DFT results

one Sb atom on free-standing monolayer h-BN with a six-atom hole (one ring) whose 6 rim atoms each carry one H by rev-vdW-DF2 on r2SCAN+rVV10 geometries (remark: not checked against measurements; assumes that the spin changes freely) -> barrier to pass through the sheet from where it lands 1.58 eV
one Co atom on free-standing pristine monolayer 1T-SnS2 by r2SCAN+rVV10 (remark: not checked against measurements) -> barrier to pass through the sheet from where it lands 2.18 eV
one Ag atom on free-standing graphene with a divacancy whose 4 rim atoms are replaced by N by rev-vdW-DF2 on r2SCAN+rVV10 geometries (remark: not checked against measurements; leaving the opening costs more) -> barrier to pass through the sheet from where it lands 0.14 eV, barrier to pass through the sheet from its deepest site 0.15 eV
one Fe atom on free-standing monolayer 1H-WSe2 with a vacancy of one W and three of its Se neighbours (cut from the upper face) by rev-vdW-DF2 on r2SCAN+rVV10 geometries (remark: not checked against measurements; the top is a crossing of two electronic states; assumes that the spin changes freely; leaving the opening costs more) -> barrier to pass through the sheet from where it lands (from above) 0.23 eV, barrier to pass through the sheet from where it lands (from below) 0.08 eV
one Cs atom on free-standing pristine monolayer 1T-TiS2 by r2SCAN+rVV10 (remark: not checked against measurements) -> barrier to pass through the sheet from where it lands 8.10 eV
one Sr atom on free-standing pristine monolayer 1T-PtS2 by rev-vdW-DF2 on r2SCAN+rVV10 geometries (remark: not checked against measurements; assumes that the spin changes freely) -> barrier to pass through the sheet from where it lands 3.52 eV, barrier to pass through the sheet from its deepest site 3.68 eV
W single atom + 2 V_S (adjacent, both top layer) in free-standing 1H-MoS2 monolayer by HSE06+rVV10 on r2SCAN+rVV10 geometries (remark: not checked against measurements; from below, a trap on the path costs more to leave; assumes that the spin changes freely; leaving the opening costs more) -> barrier to pass through the sheet from where it lands (from above) 3.04 eV, barrier to pass through the sheet from where it lands (from below) 0.05 eV
one Li atom on free-standing graphene with a six-atom hole (one ring) whose 6 rim atoms are replaced by O by r2SCAN+rVV10 (remark: not checked against measurements; the atom falls into the opening, which then holds it; leaving the opening costs more) -> barrier to pass through the sheet from where it lands 0.00 eV
single Ni atom on freestanding 1H-WS2 monolayer with one S vacancy in the top S layer by rev-vdW-DF2 on r2SCAN+rVV10 geometries (remark: not checked against measurements) -> barrier to pass through the sheet from where it lands (from above) 4.80 eV, barrier to pass through the sheet from where it lands (from below) 3.54 eV
single Cd atom on freestanding h-BN monolayer with a 21.8° tilt grain boundary of pentagon-heptagon (5-7) pairs containing B-B bonds by r2SCAN+rVV10 (remark: not checked against measurements) -> barrier to pass through the sheet from where it lands (from above) 7.47 eV, barrier to pass through the sheet from where it lands (from below) 7.46 eV
single Ru atom on freestanding 1H-WS2 monolayer with an S divacancy formed by removing the top and bottom S atoms of one column by RPBE on r2SCAN+rVV10 geometries (remark: not checked against measurements; the saddle is unconfirmed) -> barrier to pass through the sheet from where it lands 3.70 eV
one Pd atom on suspended single-layer 1H-WSe2 with a vacancy cluster of one W plus three nearest-neighbour Se atoms, cut from the top face by r2SCAN+rVV10 (remark: not checked against measurements; leaving the opening costs more) -> barrier to pass through the sheet from where it lands (from above) 0.43 eV, barrier to pass through the sheet from where it lands (from below) 0.02 eV, barrier to pass through the sheet from its deepest site 0.55 eV